Computed values

* InGaZnO₄ (P2/m), zinc-tin pair (Zn_Ga–Sn_Ga), Ga and Zn ordered in rows, charge +1, spin 1/2, about C1 symmetry, nucleus: Zn with 4 O at 1.95 to 2.11 Å, part of the defect, 2.11 Å from the atom with the most spin: DD-PBE0 on HSE06 geometries (remark: the isotropic part lacks core polarization) ⁶⁷Zn Fermi contact parameter a -10.7 MHz, ⁶⁷Zn dipolar hyperfine coupling T (A∥ = a_iso + 2T) -0.48 MHz
* wurtzite ZnO (P63mc), Cu on Zn's site next to Na on Zn's site, charge 0, spin 1, about Cs symmetry, nucleus: Zn with 4 O at 1.95 to 2.04 Å, 3.23 Å from the atom with the most spin, mean of 2 alike: PBEsol on HSE06 geometries (remark: the isotropic part lacks core polarization) ⁶⁷Zn Fermi contact parameter a -3.00 MHz, ⁶⁷Zn dipolar hyperfine coupling T (A∥ = a_iso + 2T) -0.73 MHz
* c-In₂O₃, zinc-hafnium pair (Zn_In–Hf_In), charge +1, spin 1/2, on the In site with 6 O at a mean 2.19 Å and the In site with 6 O at a mean 2.19 Å, about C1 symmetry, nucleus: Zn with 6 O at 2.06 to 2.31 Å, part of the defect, 2.08 Å from the atom with the most spin: DFT-HSE06 (remark: a lower, rearranged state exists; the isotropic part lacks core polarization) ⁶⁷Zn Fermi contact parameter a -55.1 MHz, ⁶⁷Zn dipolar hyperfine coupling T (A∥ = a_iso + 2T) -3.64 MHz
* wurtzite GaN (P6₃mc), zinc-zinc pair (Zn_Ga–Zn_Ga), charge 0, spin 1, about Cs symmetry, nucleus: Zn with 4 N at 1.99 to 2.06 Å, part of the defect, 2.06 Å from the atom with the most spin, mean of 2 alike: DFT-HSE06 (remark: probably depends on the cell's size; the isotropic part lacks core polarization) ⁶⁷Zn Fermi contact parameter a -28.3 MHz, ⁶⁷Zn dipolar hyperfine coupling T (A∥ = a_iso + 2T) 2.86 MHz
* β-Ga2O3 (C2/m), Si on Ga's site next to Zn on Ga's site, charge +1, spin 1/2, on the Ga site with 4 O at a mean 1.84 Å and the Ga site with 4 O at a mean 1.84 Å, about C1 symmetry, nucleus: Zn with 4 O at 1.88 to 2.02 Å, part of the defect, 2.02 Å from the atom with the most spin: PBEsol on HSE06 geometries (remark: the isotropic part lacks core polarization) ⁶⁷Zn Fermi contact parameter a -11.1 MHz, ⁶⁷Zn dipolar hyperfine coupling T (A∥ = a_iso + 2T) -2.09 MHz
* α-Al2O3 (R-3c), Si on Al's site next to Zn on Al's site, charge -1, spin 1/2, about C1 symmetry, nucleus: Zn with 6 O at 1.92 to 2.20 Å, part of the defect, 3.48 Å from the atom with the most spin: r2SCAN on HSE06 geometries (remark: this charge is never the stable one; the isotropic part lacks core polarization) ⁶⁷Zn Fermi contact parameter a 9.49 MHz, ⁶⁷Zn dipolar hyperfine coupling T (A∥ = a_iso + 2T) 0.27 MHz